Relaxed structures from a DFT study of the etch step *AsH + HF(g) → F (on 1 Ga) + *AsH-H (HF splitting its H-F bond; once the site has reacted with 1 HF) on bare GaAs(110)

They can include metastable forms, forms that only their symmetry keeps from distorting, and reference structures, such as a clean host or a free molecule. Many lattices were held, and may come from another functional. Learned potentials proposed many of the starting structures, and made any amorphous part.

A slab (30 As, 2 F, 30 Ga and 2 H atoms), relaxed in r2SCAN+rVV10 with the first 24 atoms held:
64
Lattice="11.9803 0 0 0 11.2952 0 0 0 25" pbc="T T F"
As 1.997 1.584 6
As 5.99 1.583 6.001
As 9.984 1.584 6
As 1.997 7.231 6
As 5.99 7.231 6
As 9.984 7.231 6
Ga 0 0.397 6.671
Ga 3.993 0.396 6.671
Ga 7.987 0.396 6.671
Ga 0 6.044 6.671
Ga 3.993 6.044 6.671
Ga 7.987 6.044 6.671
Ga 1.996 2.787 8.159
Ga 5.99 2.787 8.159
Ga 9.984 2.787 8.159
As 0 4.211 8.239
As 3.993 4.21 8.239
As 7.987 4.21 8.239
Ga 1.997 8.434 8.158
Ga 5.99 8.434 8.159
Ga 9.984 8.434 8.158
As 0 9.858 8.238
As 3.993 9.858 8.238
As 7.987 9.858 8.238
Ga 8.005 0.01 10.23
As 1.996 1.432 10.234
As 5.987 1.416 10.221
As 9.996 1.427 10.23
Ga 0.003 5.63 10.241
Ga 3.979 5.666 10.226
Ga 7.983 5.651 10.238
As 1.979 7.089 10.233
As 9.992 7.066 10.216
Ga 0.009 11.281 10.247
As 5.986 7.095 10.253
Ga 3.977 11.283 10.254
Ga 5.993 2.898 12.169
As 0.006 4.194 12.233
As 3.961 4.239 12.224
As 7.968 9.84 12.177
As 3.977 9.881 12.243
Ga 2 2.753 12.323
Ga 9.994 2.758 12.304
As 8.021 4.227 12.252
Ga 2.004 8.432 12.313
Ga 9.98 8.406 12.281
As 11.976 9.87 12.26
Ga 5.949 8.426 12.365
Ga 0.029 0.43 13.832
Ga 0 6.044 13.791
Ga 3.981 6.076 13.811
Ga 7.971 6.084 13.815
Ga 8.649 11.055 14.118
As 5.644 1.564 14.225
Ga 3.685 11.265 14.226
As 1.965 1.637 14.512
As 10.033 1.637 14.511
As 1.978 7.248 14.484
As 5.976 7.248 14.527
As 9.989 7.249 14.467
H 6.971 1.097 14.8
H 5.404 2.622 15.274
F 8.164 10.15 15.561
F 3.891 10.188 15.627

A slab (30 As, 2 F, 30 Ga and 2 H atoms), relaxed in r2SCAN+rVV10 with the first 24 atoms held:
64
Lattice="11.9803 0 0 0 11.2952 0 0 0 25" pbc="T T F"
As 1.997 1.584 6
As 5.99 1.583 6.001
As 9.984 1.584 6
As 1.997 7.231 6
As 5.99 7.231 6
As 9.984 7.231 6
Ga 0 0.397 6.671
Ga 3.993 0.396 6.671
Ga 7.987 0.396 6.671
Ga 0 6.044 6.671
Ga 3.993 6.044 6.671
Ga 7.987 6.044 6.671
Ga 1.996 2.787 8.159
Ga 5.99 2.787 8.159
Ga 9.984 2.787 8.159
As 0 4.211 8.239
As 3.993 4.21 8.239
As 7.987 4.21 8.239
Ga 1.997 8.434 8.158
Ga 5.99 8.434 8.159
Ga 9.984 8.434 8.158
As 0 9.858 8.238
As 3.993 9.858 8.238
As 7.987 9.858 8.238
As 1.994 1.432 10.248
As 5.99 1.416 10.19
As 9.989 1.432 10.248
Ga 3.964 5.672 10.217
Ga 8.016 5.672 10.217
As 1.971 7.089 10.235
As 5.991 7.074 10.234
As 10.009 7.09 10.235
Ga 0.001 11.285 10.25
Ga 3.977 11.287 10.249
Ga 8.005 11.288 10.248
Ga -0.001 5.611 10.263
Ga 5.99 2.986 12.063
As 3.935 4.249 12.211
As 8.044 4.25 12.211
As 4.001 9.858 12.231
As 7.982 9.853 12.23
As 0.002 4.16 12.276
Ga 2.003 8.438 12.312
Ga 5.988 8.422 12.311
Ga 9.985 8.438 12.313
As 0.003 9.867 12.26
Ga 2.007 2.716 12.37
Ga 9.975 2.722 12.366
Ga 0 6.035 13.805
Ga 3.987 6.067 13.804
Ga 7.991 6.067 13.803
Ga 0.003 0.364 13.894
Ga 8.025 0.161 14.046
As 5.986 1.514 13.955
Ga 3.957 0.135 14.083
As 1.988 7.243 14.479
As 5.989 7.23 14.485
As 9.992 7.241 14.479
As 2.019 1.536 14.56
As 9.965 1.539 14.558
H 6.005 2.378 15.194
F 4.816 10.404 15.523
H 6.023 10.379 15.537
F 7.134 10.395 15.534

A slab (30 As, 2 F, 30 Ga and 2 H atoms), relaxed in r2SCAN+rVV10 with the first 24 atoms held:
64
Lattice="11.9803 0 0 0 11.2952 0 0 0 25" pbc="T T F"
As 1.997 1.584 6
As 5.99 1.583 6.001
As 9.984 1.584 6
As 1.997 7.231 6
As 5.99 7.231 6
As 9.984 7.231 6
Ga 0 0.397 6.671
Ga 3.993 0.396 6.671
Ga 7.987 0.396 6.671
Ga 0 6.044 6.671
Ga 3.993 6.044 6.671
Ga 7.987 6.044 6.671
Ga 1.996 2.787 8.159
Ga 5.99 2.787 8.159
Ga 9.984 2.787 8.159
As 0 4.211 8.239
As 3.993 4.21 8.239
As 7.987 4.21 8.239
Ga 1.997 8.434 8.158
Ga 5.99 8.434 8.159
Ga 9.984 8.434 8.158
As 0 9.858 8.238
As 3.993 9.858 8.238
As 7.987 9.858 8.238
Ga 3.96 -0.001 10.235
As 1.979 1.429 10.232
As 5.993 1.383 10.182
As 9.979 1.428 10.222
Ga 7.993 5.674 10.225
Ga 11.974 5.656 10.231
As 2.004 7.062 10.227
As 9.985 7.11 10.246
Ga 11.966 11.28 10.249
Ga 4.014 5.616 10.273
As 5.985 7.096 10.256
Ga 8.005 11.266 10.251
Ga 6.099 2.837 12.118
As 0.018 4.218 12.209
As 8.053 4.251 12.228
As 3.994 9.853 12.198
Ga 1.991 2.759 12.308
Ga 10.017 2.78 12.285
As 4.028 4.146 12.302
Ga 1.984 8.411 12.292
Ga 9.94 8.477 12.331
As 7.962 9.939 12.28
As 11.963 9.877 12.268
Ga 6.022 8.443 12.356
F 6.457 1.541 13.502
Ga 11.84 0.446 13.833
Ga 4.004 6.049 13.816
Ga 11.973 6.045 13.786
Ga 7.991 6.075 13.819
Ga 3.27 11.089 14.115
Ga 7.956 0.241 14.162
As 1.864 1.657 14.508
As 9.902 1.692 14.458
As 1.992 7.231 14.467
As 5.991 7.239 14.511
As 9.992 7.25 14.482
F 3.582 10.118 15.569
H 5.758 10.51 15.841
As 7.2 10.669 16.281
H 6.968 0.797 16.772

A slab (30 As, 2 F, 30 Ga and 2 H atoms), relaxed in r2SCAN+rVV10 with the first 24 atoms held:
64
Lattice="11.9803 0 0 0 11.2952 0 0 0 25" pbc="T T F"
As 1.997 1.584 6
As 5.99 1.583 6.001
As 9.984 1.584 6
As 1.997 7.231 6
As 5.99 7.231 6
As 9.984 7.231 6
Ga 0 0.397 6.671
Ga 3.993 0.396 6.671
Ga 7.987 0.396 6.671
Ga 0 6.044 6.671
Ga 3.993 6.044 6.671
Ga 7.987 6.044 6.671
Ga 1.996 2.787 8.159
Ga 5.99 2.787 8.159
Ga 9.984 2.787 8.159
As 0 4.211 8.239
As 3.993 4.21 8.239
As 7.987 4.21 8.239
Ga 1.997 8.434 8.158
Ga 5.99 8.434 8.159
Ga 9.984 8.434 8.158
As 0 9.858 8.238
As 3.993 9.858 8.238
As 7.987 9.858 8.238
Ga 3.961 0.001 10.23
As 1.978 1.429 10.231
As 5.996 1.381 10.182
As 9.979 1.43 10.221
Ga 7.995 5.675 10.224
Ga 11.978 5.659 10.232
As 2.009 7.063 10.227
Ga 11.965 11.281 10.246
Ga 4.019 5.617 10.271
As 5.99 7.098 10.258
As 9.986 7.113 10.251
Ga 8.007 11.261 10.26
Ga 6.107 2.831 12.121
As 0.027 4.227 12.214
As 8.059 4.247 12.227
As 3.989 9.849 12.189
Ga 1.99 2.754 12.308
Ga 10.027 2.783 12.282
As 4.029 4.135 12.293
Ga 1.978 8.422 12.286
Ga 9.936 8.485 12.336
As 7.958 9.95 12.306
As 11.961 9.879 12.264
Ga 6.019 8.449 12.357
F 6.445 1.525 13.503
Ga 11.864 0.448 13.822
Ga 4.004 6.032 13.804
Ga 7.994 6.072 13.815
Ga 11.973 6.055 13.794
Ga 3.464 11.22 14.08
Ga 7.969 0.249 14.204
As 1.886 1.644 14.512
As 9.93 1.7 14.45
As 2.005 7.235 14.456
As 5.985 7.223 14.501
As 9.989 7.254 14.488
F 4.359 10.633 15.491
H 6.813 9.551 16.026
As 7.187 10.969 16.414
H 8.639 10.565 16.686

A slab (30 As, 2 F, 30 Ga and 2 H atoms), relaxed in r2SCAN+rVV10 with the first 24 atoms held:
64
Lattice="11.9803 0 0 0 11.2952 0 0 0 25" pbc="T T F"
As 1.997 1.584 6
As 5.99 1.583 6.001
As 9.984 1.584 6
As 1.997 7.231 6
As 5.99 7.231 6
As 9.984 7.231 6
Ga 0 0.397 6.671
Ga 3.993 0.396 6.671
Ga 7.987 0.396 6.671
Ga 0 6.044 6.671
Ga 3.993 6.044 6.671
Ga 7.987 6.044 6.671
Ga 1.996 2.787 8.159
Ga 5.99 2.787 8.159
Ga 9.984 2.787 8.159
As 0 4.211 8.239
As 3.993 4.21 8.239
As 7.987 4.21 8.239
Ga 1.997 8.434 8.158
Ga 5.99 8.434 8.159
Ga 9.984 8.434 8.158
As 0 9.858 8.238
As 3.993 9.858 8.238
As 7.987 9.858 8.238
As 1.98 1.427 10.231
As 5.993 1.383 10.178
As 9.979 1.427 10.223
Ga 8 5.68 10.221
Ga 11.976 5.652 10.235
As 2.003 7.065 10.231
As 9.991 7.113 10.246
Ga 3.96 11.293 10.241
Ga 4.011 5.619 10.269
As 5.985 7.094 10.254
Ga 8.005 11.266 10.251
Ga 11.967 11.279 10.251
Ga 6.097 2.862 12.093
As 0.018 4.205 12.21
As 8.058 4.259 12.222
As 3.997 9.86 12.212
Ga 1.996 2.748 12.311
Ga 10.012 2.772 12.291
As 4.023 4.151 12.296
Ga 1.99 8.41 12.3
Ga 6.018 8.442 12.349
Ga 9.946 8.48 12.332
As 7.962 9.935 12.28
As 11.968 9.88 12.274
F 6.474 1.577 13.473
Ga 11.842 0.448 13.843
Ga 3.997 6.05 13.812
Ga 11.976 6.033 13.782
Ga 7.989 6.081 13.814
Ga 3.252 11.062 14.15
Ga 7.932 0.253 14.15
As 1.869 1.656 14.517
As 9.892 1.681 14.469
As 1.985 7.222 14.472
As 5.985 7.24 14.504
As 9.995 7.243 14.477
F 3.415 10.003 15.56
As 6.69 10.879 16.119
H 7.631 9.698 16.308
H 7.586 0.486 16.962
